Formula, Symmetry, System, Functional, Remark, Result
4H-CSi, -, "S-C pair (S_C–Cᵢ), 4H polytype, charge +1, spin 1/2, on the hexagonal site of C, about C1 symmetry, nucleus: C with 4 Si at 1.86 to 1.89 Å, 2.69 Å from the atom with the most spin", r2SCAN on HSE06 geometries, in a test radical the isotropic part was over 25% off the all-electron value, ¹³C Fermi contact term a 27.0 MHz; b(¹³C) (where A∥ = a + 2b) 3.14 MHz
alpha-quartz O₂Si, P3₂21, "Hf-Na pair (Hf_Si–Naᵢ), charge 0, spin 1/2, about C1 symmetry, nucleus: O with 1 Si at 1.59 Å, 1 Hf at 2.03 Å and 1 Na at 2.25 Å, 2.03 Å from the atom with the most spin", PBEsol on HSE06 geometries, this charge is never the stable one, ¹⁷O A_iso -26.2 MHz; A_dip(¹⁷O) (A∥ = A_iso + 2A_dip) -2.91 MHz; eQV_zz/h at the ¹⁷O nucleus -2.61 MHz; net spin within the atom's Voronoi cell 0.061 electrons
the reaction Sc(Me-amd)Cp2* → ScCp2* + Me-amd* on Al/Sc-terminated Al3Sc(111) precovered with 2.0 (Cp) per nm², -, "2.03 nm² cell, Me-amd: N,N'-dimethylacetamidinate", optB88-vdW//rev-vdW-DF2, "the same calculation in rev-vdW-DF2 missed its lab check on clean surfaces' barriers; the barrier may be too high, as the path starts above the reactants' lowest state; the layer rearranges into a higher form than its reference, and a lower one may exist; DFT didn't follow the whole path", activation energy from the adsorbed reactant 2.64 eV; E_TS relative to the gas-phase reactant 1.33 eV
non-crystalline In-Ga oxide of metal composition In:Ga = 1:1, -, "O atom (bonded to 1 In and 2 Ga at 1.87 to 2.14 Å), defect-free, quenched sample 7", HSE06 on r2SCAN geometries, such values missed their lab check; a learned potential made the glass, oxygen-17 quadrupolar coupling C_Q 3.96 MHz
rutile TiO2, P42/mnm, "Ag on Ti's site, charge 0, spin 1/2, about D2h symmetry, nucleus: O with 3 Ti at 1.95 to 1.97 Å, 4.54 Å from the atom with the most spin, mean of 2 alike", hybrid DFT (HSE06), this charge is never the stable one, spin-up minus spin-down p occupation in the atom's PAW sphere 0.006 electrons
a-In–Ga–Zn–O with cation ratio In:Ga:Zn = 1:4:1, -, "O atom (bonded to 1 In and 2 Ga at 1.82 to 2.16 Å), defect-free, quenched sample 7", DFT (r2SCAN), such values missed their lab check; a learned potential made the glass, oxygen-17 quadrupolar coupling C_Q 4.95 MHz; η (EFG) 0.22
Nb(CH₃)₃Cl₂/Si-terminated NbSi₂(10-12) with an H precoverage of 9.8 nm⁻², -, 1.53 nm² cell, rev-vdW-DF2, "the layer rearranges into a higher form than its reference, and a lower one may exist", shortest adsorbate-to-substrate Nb–Si bond distance 2.49 Å; shortest adsorbate-surface Nb-Nb bond length 3.29 Å; shortest adsorbate-to-substrate C–Si bond distance 1.95 Å; shortest adsorbate-to-substrate C–Nb bond distance 2.58 Å; shortest adsorbate-to-substrate H–Nb bond distance 2.11 Å; shortest adsorbate-to-substrate Cl–Nb bond distance 2.53 Å
gas-phase dissociation AsMe2(NEtMe) → AsMe(NEtMe) + CH3, -, -, PBE0-D3(BJ)//ωB97X-D3(BJ), not checked against measurements, BDE(0 K) 2.53 eV
ordered GeSe₀.₇₅S₀.₂₅, P-1, "Sr dopant on a Ge site (Sr_Ge), an ordered alloy, on the 2i site with 1 S + 2 Se neighbours at a mean 2.53 Å", DD-RSH-CAM, -, only stable charge state 0.00 e
α-Al₂O₃, R-3c, "Ga-Ga pair (Ga_Al–Ga_Al), charge +1, spin 1/2, about C1 symmetry, nucleus: Al with 6 O at 1.85 to 1.97 Å, 3.31 Å from the atom with the most spin", DD-PBE0 on HSE06 geometries, -, net spin within the atom's Voronoi cell -0.001 electrons
the reaction SiHCl3* → SiCl3* + H* on Si-terminated TaSi2(10-12) precovered with 6.5 I per nm², -, 1.53 nm² cell, RPBE//rev-vdW-DF2, "the barrier may be too high, as the path starts above the reactants' lowest state; the surface itself rearranges; the layer rearranges into a higher form than its reference, and a lower one may exist; the search may have missed a lower arrangement of the layer", E_TS relative to the gas-phase reactant 4.45 eV
CTi, Fm-3m, "(210) slab, 15.5 Å slab, with a stepped cut in a cell of 4.33 × 9.68 Å, on one of the slab's two faces, for the C atom 0.11 Å below the outermost atom", DFT (r2SCAN), may depend on the slab's thickness, Bader charge -0.94 e; nearest-neighbour C-C distance 1.371 Å